Task: estimate the PBEsol+DMFT result for N substituting for S (next to 2 Mn and 1 Ni) in MnNiS4 [Imma] (12.5% N) (remark: not the ground state).
Answer: largest long-lived d-shell local moment in the paramagnetic state 2.476 μB and maximum equal-time d-shell moment 2.876 μB

Task: estimate the PBEsol+DMFT result for Mn substituting for Ag in ScAgSn2Se4 [P2/m] (1 in 4).
Answer: largest long-lived d-shell local moment in the paramagnetic state 4.792 μB and maximum equal-time d-shell moment 4.815 μB

Q: What does PBEsol+DMFT give for a film with its surfaces parallel to the (110) planes of AlMn2Mo (about 8 Å thick)?
A: The largest long-lived d-shell local moment in the paramagnetic state is 1.724 μB, the maximum equal-time d-shell moment is 2.581 μB and the m*/m_band is 2.727.

Task: estimate the PBEsol+DMFT result for the (11-20) surface plane of trigonal ZnCuOS [P3m1] (5.0 Å film).
Answer: largest long-lived d-shell local moment in the paramagnetic state 0.080 μB, maximum equal-time d-shell moment 0.580 μB and m*/m_band 1.067